DFT results

Calculations on gaseous FeCl(CO)2 (name: dicarbonylchloroiron) with ωB97M-V//ωB97X-D3(BJ) (remark: a ground state's spin is unsure; spin-contaminated) yield a ΔE_relax (anion, neutral geometry → anion geometry) of -0.42 eV.

With ωB97M-V//ωB97X-D3(BJ), we obtain for gaseous TiCl2(OH) (name: dichloro(hydroxo)titanium) (remark: a structure keeps a stray imaginary mode) a ΔE_relax (anion, neutral geometry → anion geometry) of -0.42 eV.

With ωB97M-V//ωB97X-D3(BJ), we obtain for gaseous CoH2 (name: cobalt dihydride) a ΔE_relax (anion, neutral geometry → anion geometry) of 0.00 eV.

Calculations on gaseous RuMeF (name: fluoro(methyl)ruthenium) with ωB97M-V//ωB97X-D3(BJ) (remark: a structure keeps a stray imaginary mode) yield a ΔE_relax (anion, neutral geometry → anion geometry) of -0.09 eV.

With ωB97M-V//ωB97X-D3(BJ), we obtain for gaseous CoBr3 (name: cobalt tribromide) (remark: not a one-electron transition, so may not be a spectrum's first strong band) a ΔE_relax (anion, neutral geometry → anion geometry) of -0.32 eV.

Calculations on gaseous Ge(NMe2) (name: (dimethylamido)germanium) with ωB97M-V//ωB97X-D3(BJ) (remark: a ground state's spin is unsure) yield a ΔE_relax (anion, neutral geometry → anion geometry) of -0.15 eV.

With ωB97M-V//ωB97X-D3(BJ), we obtain for gaseous CH2=CF (name: 1-fluorovinyl radical) a ΔE_relax (anion, neutral geometry → anion geometry) of -0.71 eV.

Calculations on gaseous ZrCpH (name: (cyclopentadienyl)hydridozirconium) with ωB97M-V//ωB97X-D3(BJ) (remark: a ground state's spin is unsure) yield a ΔE_relax (anion, neutral geometry → anion geometry) of -0.03 eV.

With ωB97M-V//ωB97X-D3(BJ), we obtain for gaseous LuCl (name: lutetium monochloride) (remark: more diffuse functions might bind the anion more) a ΔE_relax (anion, neutral geometry → anion geometry) of -0.03 eV.

With ωB97M-V//ωB97X-D3(BJ), we obtain for gaseous Ru(iPrCp) (name: (isopropylcyclopentadienyl)ruthenium) (remark: a ground state's spin is unsure) a ΔE_relax (anion, neutral geometry → anion geometry) of -0.03 eV.

Calculations on gaseous GaCl2(OiPr) (name: dichloro(isopropoxo)gallium) with ωB97M-V//ωB97X-D3(BJ) yield a ΔE_relax (anion, neutral geometry → anion geometry) of -1.43 eV.

With ωB97M-V//ωB97X-D3(BJ), we obtain for gaseous Mn(CO)2 (name: dicarbonylmanganese) (remark: a ground state's spin is unsure; spin-contaminated) a ΔE_relax (anion, neutral geometry → anion geometry) of -0.13 eV.

Calculations on gaseous MoCl5(SMe2) (name: pentachloro(dimethyl sulfide)molybdenum) with ωB97M-V//ωB97X-D3(BJ) yield a ΔE_relax (anion, neutral geometry → anion geometry) of -0.30 eV.

Calculations on gaseous CuF2 (name: copper difluoride) with ωB97M-V//ωB97X-D3(BJ) yield a ΔE_relax (anion, neutral geometry → anion geometry) of -0.07 eV.

Calculations on gaseous CrCl3 (name: chromium trichloride) with ωB97M-V//ωB97X-D3(BJ) yield a ΔE_relax (anion, neutral geometry → anion geometry) of -0.71 eV.

Calculations on gaseous TiMeF2 (name: difluoro(methyl)titanium) with ωB97M-V//ωB97X-D3(BJ) (remark: a ground state's spin is unsure) yield a ΔE_relax (anion, neutral geometry → anion geometry) of -0.15 eV.

With ωB97M-V//ωB97X-D3(BJ), we obtain for gaseous RuCl3(NH2) (name: amidotrichlororuthenium) (remark: a ground state's spin is unsure) a ΔE_relax (anion, neutral geometry → anion geometry) of -1.11 eV.

With ωB97M-V//ωB97X-D3(BJ), we obtain for gaseous MoF(NH2) (name: amidofluoromolybdenum) (remark: a ground state's spin is unsure) a ΔE_relax (anion, neutral geometry → anion geometry) of -0.07 eV.

With ωB97M-V//ωB97X-D3(BJ), we obtain for gaseous W(CO)(PH3) (name: carbonyl(phosphine)tungsten) (remark: spin-contaminated) a ΔE_relax (anion, neutral geometry → anion geometry) of -0.04 eV.

With ωB97M-V//ωB97X-D3(BJ), we obtain for gaseous Ir(CO)2 (name: dicarbonyliridium) a ΔE_relax (anion, neutral geometry → anion geometry) of -0.63 eV.

Calculations on gaseous Rh(Me-amd)2 (name: bis(N,N'-dimethylacetamidinato)rhodium) with ωB97M-V//ωB97X-D3(BJ) yield a ΔE_relax (anion, neutral geometry → anion geometry) of -0.21 eV.

With ωB97M-V//ωB97X-D3(BJ), we obtain for gaseous Ru(MeCp) (name: (methylcyclopentadienyl)ruthenium) (remark: a ground state's spin is unsure) a ΔE_relax (anion, neutral geometry → anion geometry) of -0.01 eV.

With ωB97M-V//ωB97X-D3(BJ), we obtain for gaseous HfI (name: hafnium monoiodide) a ΔE_relax (anion, neutral geometry → anion geometry) of -0.18 eV.

Calculations on gaseous Ir(NMe2)2 (name: bis(dimethylamido)iridium) with ωB97M-V//ωB97X-D3(BJ) yield a ΔE_relax (anion, neutral geometry → anion geometry) of 0.00 eV.